compound & space group & theory & relative contribution of phonon coherences to the lattice thermal conductivity at room temperature (BTE, r2SCAN+U) [%] & r2SCAN+U average phonon linewidth-to-frequency ratio at room temperature [%] \\
\hline
HfV$_{3}$O$_{8}$ & Pc & Boltzmann equation in r2SCAN+U & 30.00 & 3.4 \\